Computed values

## zinc-blende aluminum antimonide, (110) face
RPBE results
adsorption energy of C by RPBE: 3.82 eV

## chalcopyrite silver indium telluride, (110) face
RPBE results
remark: relaxed again to a volume 10% larger than its try's
adsorption energy of C by RPBE: 5.53 eV